First-principles data

formula, space group, system, theory, remark, result
HfZrO4, No. 65, Gd atom occupying a Hf lattice site, r²SCAN, -, "Q_Bader(Gd), q = -1 2.22 e"
2H-AlN, -, Gd atom occupying an Al lattice site, r²SCAN, -, "Q_Bader(Gd), q = 0 1.86 e"
o-HfO2, No. 29, Gd atom occupying a Hf lattice site, r²SCAN, -, "Q_Bader(Gd), q = +1 2.19 e; Q_Bader(Gd), q = -1 2.20 e"
GeSi3, P-4m2, "Gd on Si's site, an ordered alloy, on the 2g site with 2 Si + 2 Ge neighbours at a mean 2.38 Å", r²SCAN, "may be far off, from a poor partition", "Q_Bader(Gd), q = +1 1.46 e; Q_Bader(Gd), q = 0 1.51 e; Q_Bader(Gd), q = -1 1.55 e"